GaAs in F-43m, no. 216, Ga-site Au in the core of the 90° Ga-core Shockley partial, Burgers vector 1/6⟨112⟩, line along ⟨110⟩, glide plane (111), core structure: glide set, with the double-period reconstruction, one defect per 16.0 Å of line / HSE06 on r2SCAN geometries (remark: not checked against measurements) / stable q (core site, E_F − E_V = E_g/2): 0.00 e / ground-state charge of the defect in bulk material away from the dislocation, E_F at the middle of the band gap: -1 e / (+2/0) transition level above the bulk valence band maximum for the defect at the dislocation core: 0.54 eV / charge transition level ε(+1/0) in the bulk, relative to the VBM: 0.02 eV / charge transition level ε(0/-1) in the bulk, relative to the VBM: 0.36 eV / charge transition level ε(-1/-2) in the bulk, relative to the VBM: 0.70 eV
wurtzite ZnO, substitutional Pt impurity at the Zn site, net spin 1 μB at charge +1 and 0 μB at charge 0 / HISS (remark: the spin is unsure; such values missed their lab check) / photoluminescence linewidth at 0 K for recombination of a valence-band hole with the defect in charge state 0: 0.43 eV